First-principles data

Task: estimate the harmonic transition-state theory on optB88-vdW//rev-vdW-DF2 result for the Langmuir-Hinshelwood step hfac* + CH3CH2OH* → Hhfac* + CH3CH2O* on Rh(111) (Hhfac: hexafluoroacetylacetone (enol), hfac: hexafluoroacetylacetonate) (remark: the same calculation in rev-vdW-DF2 missed its lab check on barriers; a lower minimum lies just before the saddle).
Answer: log10(kf/s⁻¹) at 200 °C, per site at unit coverages 10.9, log10(kf/s⁻¹) at 300 °C, per site at unit coverages 11.0 and log10(kf/s⁻¹) at 400 °C, per site at unit coverages 11.0

Task: estimate the harmonic transition-state theory on r2SCAN+rVV10//rev-vdW-DF2 result for the reaction cyclo[C(CH2CH3)CH2CH2CH2CH]* → cyclo[C(CH2CH3)CH2CH2CHCH]* + H* on Ir(211) (remark: the same calculation in rev-vdW-DF2 missed its lab check on barriers).
Answer: lg(k_fwd/s⁻¹) at 200 °C 11.4, lg(k_fwd/s⁻¹) at 300 °C 11.7, lg(k_fwd/s⁻¹) at 400 °C 12.0, common logarithm of the rate constant of the back reaction in s⁻¹ per site, at 300 °C and unit coverages 4.3 and log10 γ at 300 °C, γ = reaction probability per gas-surface collision 0.0

Task: estimate the harmonic transition-state theory on rev-vdW-DF2 result for *CH2CH(CH2)O → *CH2CHCH2 + *O over Mo(110) (remark: this method missed its lab check on barriers).
Answer: lg(k_fwd/s⁻¹) at 200 °C 12.5, lg(k_fwd/s⁻¹) at 300 °C 12.6, lg(k_fwd/s⁻¹) at 400 °C 12.7 and common logarithm of the rate constant of the back reaction in s⁻¹ per site, at 300 °C and unit coverages -4.9

Q: What does harmonic transition-state theory on RPBE//rev-vdW-DF2 give for the elementary step cyclo[CH(O)CHCHCHCHCH]* + O* -> cyclo[CCHCH(O)CHCHCH]* + OH* on the Ru(10-15) surface?
A: The log10(kf/s⁻¹) at 200 °C, per site at unit coverages is -0.4, the log10(kf/s⁻¹) at 300 °C, per site at unit coverages is 1.9, the log10(kf/s⁻¹) at 400 °C, per site at unit coverages is 3.6 and the common logarithm of the rate constant of the back reaction in s⁻¹ per site, at 300 °C and unit coverages is 6.6.